{"compound": "amorphous SiOCN network in which 11% of the atoms are hydrogen (simulation cell Si40O40N18C10H14)", "system": "reaction Si-O + H2S → Si-SH + H-O of one molecule with one Si-O bond, at one 1.68 Å bond picked for a low product, with the attacked Si bonded to 2 O, 1 N and 1 C, and the leaving O to 2 Si at an angle of 153° to the bond, at the transition state", "method": "r2SCAN+rVV10", "remark": "the glass is a bond-switching model", "QTAIM charge of the attacked Si center [e]": 2.80, "Bader charge of the leaving oxygen [e]": -1.51, "net Bader charge on the reacting molecule's S [e]": -0.47, "transferred-H Bader charge [e]": 0.56}